First-principles data

formula & symmetry & system & theory & remark & result & observed \\
\hline
ZrBi & P6$_3$/mmc & - & r²SCAN & - & bulk modulus 84 GPa & - \\
L12 LaPd$_3$ & Pm-3m & - & r²SCAN & - & bulk modulus 119 GPa & - \\
BaSrBi$_2$O$_6$ & R3 & - & HSE & - & formation energy -1.8 eV atom⁻¹ & - \\
CsMn2F6 & Imma & - & r2SCAN+U & - & volume per atom 17 Å³ per atom & - \\
AcPd$_2$As$_2$ & I4/mmm & - & r²SCAN & - & volume per atom 21 Å³ per atom & - \\
MgH$_2$ & Pbca & - & r²SCAN & - & formation energy -0.2 eV atom⁻¹ & MgH2 (P42/mnm): formation enthalpy -74.7 kJ/mol (from hydrogen absorption/desorption, DSC and Sieverts) \\
RbNaV$_2$O$_6$ & C2/c & - & r²SCAN & - & theoretical density 3.26 g/cm3; E$_{compound}$ − E$_{competing}$ phases -5 meV/atom; cohesive energy per atom 5.35 eV atom⁻¹ & - \\
KRh3B2 & P6/mmm & - & r²SCAN & - & volume per atom 13 Å³ per atom & - \\
Fe$_3$Rh & Pm-3m & transition: Curie & PBE linear response & - & Weiss constant θ from linear-response J$_{ij}$ 1270 K; magnon band width W$_{mag}$ (linear-response method) 574 meV & - \\
Ba(BF$_4$)$_2$ & C2/m & - & r²SCAN & - & theoretical density 3.72 g/cm3; E$_{compound}$ − E$_{competing}$ phases -87 meV/atom; cohesive energy per atom 5.45 eV atom⁻¹ & - \\
ZrAl$_2$Si & I4/mmm & - & r²SCAN & - & magnetic moment per atom 0.0 μ_B/atom & - \\
layered lithium cobalt oxide & - & - & r²SCAN & - & oxidation potential vs. Li metal 3.52 V; lower limit of the electrochemical stability window vs. Li 1.63 V; first-step Li extraction capacity 55 mAh/g; specific capacity for the first step of reduction by lithium 822 mAh/g & - \\
Ni$_3$GeH & Pm-3m & - & r²SCAN & the magnetic order is undecided & maximum local moment m$_{max}$ 0.06 μB; J$_s$ 0.04 T; abs(P(E$_F$)) 5 %; energy of the lowest non-ferromagnetic order relative to the ferromagnetic state 0.0 meV per magnetic atom & - \\
V$_5$SiB$_2$ T2 phase & - & - & GGA-PBE & - & bulk modulus 224 GPa & - \\
NdMn6Ge6 & P6/mmm & - & r²SCAN & - & formation energy -0.2 eV atom⁻¹ & - \\
Al$_3$V(OH)$_{12}$ & R-3 & - & r2SCAN+rVV10 & - & formation energy -1.9 eV atom⁻¹ & - \\